Simulation summary

Sr4Ir2CoPt (Pm)
functional: TM
remark: doubtful: it includes the strain energy of another functional's geometry
Sr₂IrPt–Sr₂IrCo mixing energy (R3m endmembers as reference): -0.241 meV atom⁻¹